{"compound": "isolated Cr adatom on a 1T-PtSe2 monolayer", "method": "transition-state theory on rev-vdW-DF2 with r²SCAN+rVV10's prefactor", "remark": "the same calculation in r2SCAN+rVV10 missed its lab check on barriers; a closer site of lower spin may have been missed", "rate per path of hopping in the easiest direction (25 °C) [s⁻¹]": 8.5e+07, "rate per path of hopping in the easiest direction (100 °C) [s⁻¹]": 7.2e+08, "rate per path of hopping in the easiest direction (250 °C) [s⁻¹]": 8.3e+09, "rate per path of hopping in the easiest direction (400 °C) [s⁻¹]": 3.2e+10}